DFT results

compound; symmetry; system; functional; remark; result
bare NiAl(110); -; C atom (bonded to 3 H and O) of intact adsorbed MeOH, coverage 1.08 per nm²; r²SCAN ΔSCF on r²SCAN+rVV10 geometries; not checked against measurements; "core-level C 1s binding-energy shift (relative to C bonded to 3 H and O in gaseous MeOH, after adding the adsorbate-free surface's work function) -0.79 eV; initial-state part of the C 1s shift (relative to C bonded to 3 H and O in gaseous MeOH, after adding the adsorbate-free surface's work function) 1.74 eV; final-state (screening) part of the C 1s shift (relative to C bonded to 3 H and O in gaseous MeOH, after adding the adsorbate-free surface's work function) -2.53 eV"
bare TiN(100) surface; -; "HfCl4 adsorbed on a full inhibitor layer of acetic acid (bound by AcOH → C2H3O2* + ½ H2; 5.6 per nm²), A = 1.78 nm², P = 10 Pa"; transition-state theory on optB88-vdW//r²SCAN+rVV10; "not checked against measurements; with estimated vibrations"; log10 θeq of the intact molecule at 250 °C, neglecting reactions -8.8
amorphous InGaZnO4; -; "In atom (bonded to 5 O; 2.64 Å from the defect) at an O vacancy holding two H (charge +2; as one H on metal and a hydroxyl; the missing O was bonded to 2 Ga and 1 Zn; nearest metals Ga at 2.0 Å, Zn at 2.1 Å, Ga at 2.5 Å, Ga at 3.1 Å and In at 3.4 Å)"; HSE06 on r²SCAN geometries; "such values missed their lab check, which had only other elements; a learned potential made the glass"; ¹¹⁵In NMR quadrupolar coupling parameter C_Q 214 MHz
the gas-phase ligand exchange Rh(MeCp)(chd) + AlH3 → RhH(chd) + AlH2(MeCp); -; chd: 1,3-cyclohexadiene; transition-state theory with Eckart tunneling on r²SCAN-D4//ωB97X-D3(BJ); "not checked against measurements; in ωB97M-V at 300 °C it's limited by the products' separation, so only an upper bound; one step's saddle wasn't found in DFT"; "log10 of the high-pressure-limit rate constant (cm³ molecule⁻¹ s⁻¹) at 100 °C -27.5; log10 of the high-pressure-limit rate constant (cm³ molecule⁻¹ s⁻¹) at 200 °C -23.0; log10 of the high-pressure-limit rate constant (cm³ molecule⁻¹ s⁻¹) at 300 °C -20.1; log10 of the high-pressure-limit rate constant (cm³ molecule⁻¹ s⁻¹) at 400 °C -18.0"
Rh_6 on clean β-Si3N4(0001); -; minimum-energy surface-parallel geometry; r²SCAN+rVV10; "the program warned about an electronic state; the surface is metastable, as it has a lower form"; "minimum Rh–Rh distance within the cluster 2.58 angstrom; shortest adsorbate–N(surface) distance 1.96 angstrom; total Bader charge of the cluster -0.28 e; μ_spin(cluster), Hirshfeld 1.6 μ_B; energy to detach the cluster from the support with its shape held frozen (positive if bound) 20.75 eV"
a-SiO2 with an OH site density of 4.1 sites/nm²; -; reaction O-H* + RuCp2 → O-Ru(C5H5)* + CpH (RuCp2 = bis(cyclopentadienyl)ruthenium), 1.45 nm² supercell; HSE06-D3(BJ)//r²SCAN+rVV10; "r2SCAN+rVV10 missed its lab check on barriers; one patch of a glass that a learned potential made; the reference surface relaxed to a lower form; the slab has a lower form"; transition-state energy relative to the separated reactants 0.77 eV
polar Pca2₁ ZrO2 with cation-site fractions of 3.12% Al and 3.12% Ta; -; zero stress, one Zr30AlTaO64 SQS supercell, coherent switching, oxygen moving across the cation planes, Pbcm pathway; DFT-LDA; "the same calculation in r2SCAN+rVV10 missed its lab check; real films switch at far lower fields"; "intrinsic switching field from the maximum slope of the energy path, forward 13.1 MV/cm; ideal coercive field from the steepest point of the switching energy profile, backward 13.3 MV/cm"
F at the Σ7 (21-30)[0001] symmetric tilt grain boundary in hcp Ru; -; substituting for Ru, 3.28 solute atoms per nm²; PBEsol + Landauer transport; "the same calculation in r2SCAN missed its lab check on pure metals' clean boundaries; the solute changed the boundary's structure"; "ΔRA relative to the clean boundary 0.029 fΩ m²; specific resistance 0.609 fΩ m²; mean probability of electron backscattering at the interface 47.0 %; area-normalized Landauer conductance 0.7723 ×10¹⁵ S/m²"
clean Si(001)-(2×1) surface, εxx = εyy = +3.0%; -; reaction P (adatom) + Si (top layer) → P (top layer) + Si (adatom) (an adatom's exchange into the top layer), 2.51 nm² surface cell; HSE06-D3(BJ)//r²SCAN+rVV10; "not checked against measurements; a bare dimer is flat rather than buckled in some state; its electronic state is in doubt; on this stretched face a flat dimer may be lower"; E_rxn -0.28 eV
bare Ir(111); -; "surface Ir atom (bonded to 9 Ir, and to Si of the adsorbate; 0.1 Å above the adsorbate-free surface's top heavy atom) beside the adsorbed product of the step SiHMe3 → SiMe3* + H*, coverage 0.98 per nm²"; PBEsol ΔSCF on r²SCAN+rVV10 geometries; "its lab check passed, but had no case like this; the product may have lower forms"; "EB(Ir 4f7/2) (EF = 0, calibrated to one experimental line) 60.33 eV; Ir 4f7/2 relative binding energy (substrate line set to zero) -0.48 eV"
Si(100)(2×1)-Cl, one Cl atop each dimer atom; -; "etch step (*Ge)SiCl3 + Cl(g) → *Ge• + SiCl4(g) (Cl• breaking the last Si-Ge back bond, from the Si side; once the site has reacted with 2 Cl2; Ge in place of three of the site's Si neighbours), 1.18 nm² surface cell"; HSE06-D3(BJ)//r²SCAN+rVV10; "not checked against measurements; includes the strain of a crowded layer; other bonds change too"; E_des of the gaseous product 0.40 eV
polycrystalline C11b MoSi2 interconnect line with no liner; -; aspect ratio 2, 295 K, diffuse walls, grain length = line width; r²SCAN + a Boltzmann-Landauer line model; "not checked against measurements; some of the line model's inputs missed their lab checks; the grain boundaries' resistance may depend on the cell; the grain boundaries' resistance may not be converged"; "size-dependent resistivity at a trench width of 8 nm 454 μΩ·cm; size-dependent resistivity at a trench width of 10 nm 366 μΩ·cm; size-dependent resistivity at a trench width of 15 nm 249 μΩ·cm; size-dependent resistivity at a trench width of 20 nm 191 μΩ·cm; size-dependent resistivity at a trench width of 50 nm 85.5 μΩ·cm"
the gas-phase reaction AlMe2(tBu) → AlMe2 + tBu; -; -; r²SCAN-D4//PBE0-D3(BJ); not checked against measurements; bond dissociation enthalpy, ΔH_298 254.2 kJ/mol
amorphous phase of In-Ga-Zn-O with 5:1:3 cation stoichiometry; -; "Ga atom (bonded to 4 O; 3.52 Å from the defect) at an O vacancy (charge 0; the missing O was bonded to 2 In, 1 Ga and 1 Zn; nearest metals Ga at 1.8 Å, In at 2.1 Å, In at 2.1 Å, Zn at 2.5 Å and Ga at 3.5 Å)"; r²SCAN; "such values missed their lab check; a learned potential made the glass"; "C_Q(⁷¹Ga) 8.0 MHz; η (EFG) 0.22"
amorphous In-Ga oxide (In:Ga = 3:1); -; O atom (bonded to 4 In at 2.13 to 2.59 Å), defect-free, quenched sample 1; HSE06 on r²SCAN geometries; "such values missed their lab check; a learned potential made the glass"; ¹⁷O quadrupolar coupling constant C_Q 4.12 MHz
NbI5 + HCl → NbClI4 + HI protolysis transition state in the gas phase; -; singlet pathway; ωB97X-D3(BJ); -; "unsigned imaginary frequency νi 639 cm-1; Hirshfeld fragment charge (first reactant) 0.08 e"
freestanding GeO2 thin film with (110) surfaces and 5 cation layers derived from the orthorhombic α-PbO2-type structure (Pbcn); -; indices in the a, b, c = 4.3, 5.3, 4.8 Å setting, adsorbate-free; r²SCAN+rVV10; not checked against measurements; "cation sublattice layer spacing L1–L2 (L1 at the surface, both faces averaged) 3.325 angstrom; cation sublattice layer spacing L2–L3 (L1 at the surface, both faces averaged) 3.337 angstrom"
the reaction SiH3N(CH3)2* → N(CH3)2* + SiH3* on Si-terminated NbSi2(10-12); -; -; optB88-vdW//rev-vdW-DF2; not checked against measurements; ΔEr (each adsorbed species calculated separately) -0.41 eV
reactant complex of the gas-phase protolysis Cu(Me-amd) + HCl → CuCl + HMe-amd; -; "singlet; HMe-amd: N,N'-dimethylacetamidine, Me-amd: N,N'-dimethylacetamidinate"; ωB97X-D3(BJ); -; "entropy change from the isolated reactants at 298 K and 1 bar -123.2 J/(mol K); Hirshfeld fragment charge (first reactant) -0.15 e"
gaseous Cu(NH2)2⁻; -; singlet, anion of: diamidocopper; ωB97X-D3(BJ); -; "r(Cu-N) (center to ligand) 1.879 angstrom; N-Cu-N bond angle 176 °"
an extra Al atom in borosilicate glass with four B to 15 Si; -; charge +3, mean over cells' lowest sites; r²SCAN; the glass is a bond-switching model; "Bader partial charge of aluminum 2.60 e; net magnetic moment (spin) 0 μ_B"
wurtzite BeO; P63mc; vacancy of O, in its lowest form at each charge; DD-r²SCAN; not checked against measurements; "V_rel (q = +1, EF = VBM) 1.6 Å^3; relaxation volume in charge state +1 with the Fermi level at the conduction band minimum 9.8 Å^3; ∂E^f/∂ε_biax, (001) plane, tensile ε > 0, q = +1, EF = VBM 12 meV/%; strain derivative of the defect formation energy under uniaxial tension along [100], charge state +1, Fermi level at the VBM 4 meV/%"
reaction 15/2 Cu(s) + Si2H6(g) → 1/2 Cu15Si4(s) + 3 H2(g); -; -; RPBE//rev-vdW-DF2; not checked against measurements; "E_elec(products) − E_elec(reactants) -0.73 eV; reaction free energy at 200 °C with each gas at 1 bar -1.88 eV; reaction free energy at 300 °C with each gas at 1 bar -2.09 eV; reaction free energy at 400 °C with each gas at 1 bar -2.31 eV"
bare TiN(100) versus amorphous SiO2 with 4.1 OH per nm²; -; "initial uptake of (2,4-dimethylpentadienyl)(ethylcyclopentadienyl)ruthenium after the inhibitor aniline (100 Pa; a layer with a one-molecule gap in each cell wherever it stays), precursor at 10 Pa"; transition-state theory on rev-vdW-DF2//r²SCAN+rVV10 (no better than guessing on published processes); "this method missed its lab check on sticking probabilities; first steps on ideal surfaces, not a film's selectivity; one patch of a glass that a learned potential made; the slab has a lower form; this approach missed its lab check on selectivity; uptake on SiO2 is rough; uptake on TiN(100) is rough"; "log10 of the uptake rate on TiN(100) over that on SiO2 at 250 °C -34.0; log10 of the uptake rate on TiN(100) over that on SiO2 at 350 °C -29.6"